{"formula": "Mo(110)-(2×1) with 0.5 ML of O in threefold hollow sites", "case": "surface Mo atom (bonded to 2 O and 10 Mo, and to C of the adsorbate; 1.1 Å below the adsorbate-free surface's top heavy atom) beside intact adsorbed HfCp2Me2, areal coverage of 0.89 per square nanometer", "xc": "r2SCAN ΔSCF on r2SCAN+rVV10 geometries", "remark": "its lab check passed, but had no case like this; at best metastable, as a reacted form is lower", "E_B(Mo 3d5/2) (E_F = 0, calibrated to one experimental line) [eV]": 228.34, "Mo 3d5/2 CLS relative to the substrate component [eV]": 0.45, "Mo 3d5/2 initial-state shift vs. the substrate line [eV]": 0.52, "relaxation contribution to the Mo 3d5/2 chemical shift with respect to the substrate peak [eV]": -0.07}